{"formula": "RbLuO2", "sg": "#166", "xc": "r2SCAN", "density [g/cm3]": 7.47, "decomposition energy ΔE_d (compound minus competing phases) [meV/atom]": -98, "crystal binding energy relative to isolated atoms [eV per atom]": 5.64, "lab value": "density = 7.6 g/cm³"}
{"formula": "Tl9SmTe6(123) slab", "sg": "#87", "xc": "r²SCAN+rVV10", "specific surface energy [J/m²]": 0.38}
{"formula": "Tm3N2", "sg": "#164", "xc": "r²SCAN+rVV10", "G-modulus [GPa]": 66, "modulus of elasticity [GPa]": 167}
{"formula": "Mg2Zn", "sg": "Fm-3m", "xc": "r2SCAN", "E_surf of the energetically most favourable (001) termination [J/m²]": 0.591}
{"formula": "TlAg23S8F8", "sg": "#1", "xc": "HSE06", "theoretical E_gap [eV]": 1.34}
{"formula": "PdAu2Zn", "sg": "#139", "xc": "r2SCAN", "magnetic moment per atom [μ_B/atom]": 0.00}
{"formula": "zircon-type ScAsO4", "sg": "I41/amd", "case": "neutral Sc vacancy, Sc-rich", "xc": "r2SCAN", "ΔE_f [eV]": 16.12}
{"formula": "Lu3NbO7", "sg": "C2221", "xc": "r2SCAN", "average volume per atom [Å3/atom]": 12.7}